Q: What does ωB97M-V//ωB97X-D3(BJ) give for the gas-phase dissociation SiF3(dmae) → SiF3 + dmae (dmae: 2-dimethylaminoethoxo) (remark: not checked against measurements)?
A: The bond cleavage energy at 0 K is 5.65 eV.

Task: estimate the r2SCAN-D4//ωB97X-D3(BJ) result for the gas-phase dissociation CoCl2(tmeda) → CoCl2 + tmeda (tmeda: tetramethylethylenediamine) (remark: not checked against measurements).
Answer: bond cleavage energy at 0 K 2.23 eV

Q: What does CCSD(T)//ωB97X-D3(BJ) give for the gas-phase dissociation nPrCOOH → nPr + HOCO (parent molecule: butyric acid) (remark: not checked against measurements)?
A: The bond cleavage energy at 0 K is 4.03 eV.

Task: estimate the B2GP-PLYP-D3(BJ)//ωB97X-D3(BJ) result for the gas-phase dissociation AlH(OMe) → Al(OMe) + H (remark: not checked against measurements).
Answer: bond cleavage energy at 0 K 1.41 eV

Task: estimate the PBE0-D3(BJ)//ωB97X-D3(BJ) result for the gas-phase dissociation Sn(OH)(OiPr) → Sn(OH) + OiPr (remark: not checked against measurements).
Answer: bond cleavage energy at 0 K 3.44 eV

Task: estimate the B2GP-PLYP-D3(BJ)//ωB97X-D3(BJ) result for gas-phase GaClI₂ fragmenting into GaClI and atomic iodine (remark: not checked against measurements).
Answer: bond cleavage energy at 0 K 2.87 eV

Task: estimate the B2GP-PLYP-D3(BJ)//ωB97X-D3(BJ) result for gas-phase SiH₃(NSi₂H₆) fragmenting into SiH₂(NSi₂H₆) and atomic hydrogen (remark: not checked against measurements).
Answer: bond cleavage energy at 0 K 3.79 eV

Task: estimate the r2SCAN-D4//ωB97X-D3(BJ) result for the gas-phase dissociation BMe3(NH3) → BMe3 + NH3 (remark: not checked against measurements).
Answer: bond cleavage energy at 0 K 0.52 eV

Q: What does ωB97M-V//ωB97X-D3(BJ) give for the reaction ZrF(OH)₃(g) → ZrF(OH)₂(g) + OH(g) (remark: not checked against measurements)?
A: The bond cleavage energy at 0 K is 5.44 eV.

Q: What does r2SCAN-D4//ωB97X-D3(BJ) give for the gas-phase dissociation SF3 → SF2 + F (remark: not checked against measurements)?
A: The bond cleavage energy at 0 K is 2.87 eV.

Task: estimate the B2GP-PLYP-D3(BJ)//ωB97X-D3(BJ) result for the gas-phase dissociation Mg(NH2) → Mg + NH2 (remark: not checked against measurements).
Answer: bond cleavage energy at 0 K 1.94 eV

Task: estimate the ωB97M-V//ωB97X-D3(BJ) result for the gas-phase dissociation Ru(allyl)I(CO)3 → Ru(allyl)I(CO)2 + CO (remark: not checked against measurements).
Answer: bond cleavage energy at 0 K 1.35 eV

Q: What does r2SCAN-D4//ωB97X-D3(BJ) give for the gas-phase dissociation Zr(GeH3)Cl3 → ZrCl3 + GeH3 (remark: not checked against measurements)?
A: The bond cleavage energy at 0 K is 2.28 eV.

Q: What does r2SCAN-D4//ωB97X-D3(BJ) give for the gas-phase dissociation NiF(dmap) → Ni(dmap) + F (dmap: 1-dimethylamino-2-propoxo) (remark: not checked against measurements)?
A: The bond cleavage energy at 0 K is 5.51 eV.

Q: What does ωB97M-V//ωB97X-D3(BJ) give for the gas-phase dissociation SbFCl → SbF + Cl (remark: not checked against measurements)?
A: The bond cleavage energy at 0 K is 3.34 eV.

Q: What does CCSD(T)//ωB97X-D3(BJ) give for the gas-phase dissociation SnEtCl2 → SnCl2 + C2H5 (remark: not checked against measurements)?
A: The bond cleavage energy at 0 K is 0.85 eV.

Q: What does B2GP-PLYP-D3(BJ)//ωB97X-D3(BJ) give for RhS → Rh + S (gas phase) (remark: not checked against measurements; a ground state's spin is unsure; an atom's spin-orbit lowering may be too small)?
A: The bond cleavage energy at 0 K is 3.72 eV.

Task: estimate the PBE0-D3(BJ)//ωB97X-D3(BJ) result for gas-phase CH₂F fragmenting into CH₂ and atomic fluorine (remark: not checked against measurements).
Answer: bond cleavage energy at 0 K 5.12 eV

Q: What does ωB97M-V//ωB97X-D3(BJ) give for the gas-phase dissociation Si(OEt) → Si + OEt (remark: not checked against measurements; a structure keeps a stray imaginary mode)?
A: The bond cleavage energy at 0 K is 4.53 eV.

Q: What does ωB97M-V//ωB97X-D3(BJ) give for gas-phase Zr(SiH₃)Cl₃ fragmenting into Zr(SiH₃)Cl₂ and atomic chlorine (remark: not checked against measurements)?
A: The bond cleavage energy at 0 K is 5.10 eV.

Q: What does CCSD(T)//ωB97X-D3(BJ) give for gas-phase GaCl(OH)₂ fragmenting into Ga(OH)₂ and atomic chlorine (remark: not checked against measurements)?
A: The bond cleavage energy at 0 K is 4.32 eV.

Q: What does PBE0-D3(BJ)//ωB97X-D3(BJ) give for the gas-phase dissociation TiCl3(StBu) → TiCl3 + StBu (remark: not checked against measurements)?
A: The bond cleavage energy at 0 K is 2.71 eV.

Task: estimate the ωB97M-V//ωB97X-D3(BJ) result for the gas-phase dissociation Sn(O)H → SnO + H (remark: not checked against measurements).
Answer: bond cleavage energy at 0 K 0.83 eV

Q: What does PBE0-D3(BJ)//ωB97X-D3(BJ) give for the gas-phase dissociation Mo(EtCp)(CO)(NO) → Mo(CO)(NO) + EtCp (remark: not checked against measurements; the double hybrid and the other functionals disagree; a ground state's spin is unsure)?
A: The bond cleavage energy at 0 K is 4.43 eV.